First-principles data

FLi₂MnO₂ (P-1, #2) by r2SCAN+U -> m_e* (DOS) 6.2 m_e, conduction band effective density of states N_c at 300 K 3.8e+20 cm^-3, energy separation to the next conduction band of the same spin 0.04 eV, m_h 4.8 m_e, hole DOS mass m_dh 6.7 m_e, effective density of states for holes at T = 300 K 4.4e+20 cm^-3
CaHfO₃ (calcium hafnium oxide) (I4/mcm, #140) by r2SCAN -> m_e* (DOS) 1.7 m_e, conduction band effective density of states N_c at 300 K 5.7e+19 cm^-3, energy difference between the first and second conduction bands 0.00 eV, m_h 1.2 m_e, hole DOS mass m_dh 5.9 m_e, effective density of states for holes at T = 300 K 3.6e+20 cm^-3
Au₂BaF₁₂ (P-43m, #215) by r2SCAN -> m_e* (DOS) 5.7 m_e, conduction band effective density of states N_c at 300 K 3.4e+20 cm^-3, energy difference between the first and second conduction bands 0.00 eV, hole DOS mass m_dh 37 m_e, effective density of states for holes at T = 300 K 5.5e+21 cm^-3, E(VB) − E(VB−1) 0.00 eV
Cs₂Cr(SO₄)₂·6H₂O (P2₁/c, #14) by r2SCAN+U -> m_e* (DOS) 18 m_e, conduction band effective density of states N_c at 300 K 2e+21 cm^-3, energy separation to the next conduction band of the same spin 0.00 eV, energy offset to the CBM of the other spin channel 0.37 eV, hole DOS mass m_dh 16 m_e, effective density of states for holes at T = 300 K 1.6e+21 cm^-3
CuZnPdO4 (Imma) by r2SCAN -> m_e* (DOS) 0.45 m_e, conduction band effective density of states N_c at 300 K 7.7e+18 cm^-3, energy separation to the next conduction band of the same spin 0.21 eV, m_h 3.7 m_e, hole DOS mass m_dh 4.4 m_e, effective density of states for holes at T = 300 K 2.4e+20 cm^-3
C₄H₄ClNOS (P2₁/c, #14) by r2SCAN+rVV10 -> m_e* (DOS) 6.9 m_e, conduction band effective density of states N_c at 300 K 4.5e+20 cm^-3, energy difference between the first and second conduction bands 0.00 eV, m_h 7.6 m_e, hole DOS mass m_dh 7.6 m_e, effective density of states for holes at T = 300 K 5.3e+20 cm^-3
C₁₅H₁₄F₂O₃S (P-1, #2) by r2SCAN+rVV10 -> m_e* (DOS) 13 m_e, conduction band effective density of states N_c at 300 K 1.2e+21 cm^-3, energy difference between the first and second conduction bands 0.00 eV, m_h 20 m_e, hole DOS mass m_dh 11 m_e, effective density of states for holes at T = 300 K 9.6e+20 cm^-3
BiNbO4 (I41/a) by r2SCAN -> m_e* (DOS) 5.1 m_e, conduction band effective density of states N_c at 300 K 2.9e+20 cm^-3, energy difference between the first and second conduction bands 0.22 eV, m_h 1.6 m_e, hole DOS mass m_dh 4.6 m_e, effective density of states for holes at T = 300 K 2.5e+20 cm^-3